DFT results

Crystal & Space group & Theory & Elastic shear modulus [GPa] & Young's modulus (Y) [GPa] \\
\hline
NdSiBO5 & P31 & DFT (r2SCAN) & 82 & 211 \\
P2Rh2Sr & I4/mmm & DFT (PBEsol) & 44 & 114 \\
Fe7Co & R-3m & DFT (r2SCAN) & 69 & 185 \\
CCr2Ga MAX phase & P63/mmc & DFT (LDA) & 137 & 339 \\
Cd2Te3Zn & Cc & DFT (r2SCAN) & 17 & 45 \\
Ge5Te6 & P-31c & DFT (r2SCAN) & 16 & 39 \\
ZrNb3N4 & Pm-3m & DFT (r2SCAN) & 145 & 377 \\
GeI2Lu2 & R-3m & DFT (r2SCAN) & 13 & 32 \\
NbSn & P213 & DFT (r2SCAN) & 46 & 125 \\
MoRu2 & C2/m & DFT (r2SCAN) & 147 & 380 \\
F3MoO & Cmcm & DFT (r2SCAN) & 49 & 118 \\
AsGdOZn & P4/nmm & DFT (r2SCAN) & 41 & 105 \\
SrPd & Cmcm & DFT (r2SCAN) & 20 & 53 \\
BiAl(BO3)2 & R-3 & DFT (r2SCAN) & 81 & 210 \\
TiW7 & P4/mmm & DFT (r2SCAN) & 134 & 347 \\
H3NaO3Zn & P42bc & r²SCAN+rVV10 & 21 & 55 \\
O6SbScSr2 & P21/c & r²SCAN+rVV10 & 89 & 226 \\
BCo2Nb & P21/c & DFT (PBEsol) & 126 & 329 \\
Cu3RuO6 & R-3 & DFT (r2SCAN) & 71 & 186 \\
Bi3RbRh & P21/m & r²SCAN+rVV10 & 11 & 29 \\
CuNdRh & Pnma & DFT (r2SCAN) & 30 & 82 \\
Ba2GaGeN & P21/m & DFT (r2SCAN) & 17 & 43 \\
Nb2O10TiU & Fddd & DFT (r2SCAN) & 50 & 131 \\
As2Ge2Te5 & P-3m1 & r²SCAN+D4 & 27 & 66 \\